gallium sesquiselenide (Ga2Se3) in C2/m was studied in r²SCAN+D3(BJ), where its cell length a equals 13.46 angstrom, its unit cell dimension b equals 3.687 angstrom and its c-axis lattice parameter equals 10.20 angstrom.

TaAl in P63/mmc was studied in hybrid DFT (HSE06), where its calculated band gap Eg equals 0.0 eV. In experiments on TaAl (phase not stated), the band gap is 0 eV (metallic, no gap).

Within PET-OMAD-S (machine-learned potential), Cu2InSeS2 in Cc (remark: without LO-TO splitting) is found to have a highest-frequency Γ mode without LO–TO splitting of 316 1/cm.

A neutral Pb vacancy (site 2 of 4) in Mg3Pb5S8 in Amm2 (32-atom cell, from the pure elements) was studied in DFT (LDA) (remark: doubtful: it includes the strain energy of another functional's geometry), where its formation energy E_f equals 2.2 eV.